First-principles data

Q: What does transition-state theory on optB88-vdW//r²SCAN+rVV10 give for tris(acetylacetonato)ruthenium adsorbed on a full inhibitor layer of acetic acid (bound by AcOH + OH* → C2H3O2* + H2O; 3.4 per nm²), less one molecule per cell, on a-SiO2 slab with 4.1 surface OH per nm² (1.45 nm² cell, gas at 10 Pa) (remark: not checked against measurements; crowded by its periodic images; one patch of a glass that a learned potential made; the slab has a lower form; with estimated vibrations)?
A: The log10 of the equilibrium fractional coverage of the molecular (non-dissociated) precursor state at 250 °C, ignoring its reactions is -0.9.